First-principles data

Compound	Theory	Remark	Thermal conductivity at 300 K from Allen-Feldman theory [W/m-K]	Thermal diffusivity a (T = 300 K) [mm²/s]
amorphous As–Sb–Te (6 at.% As, 8 at.% Sb and 86 at.% Te)	r2SCAN+rVV10	a learned potential made the glass; this method failed its lab check; its conductivities tend to be low	0.145	0.128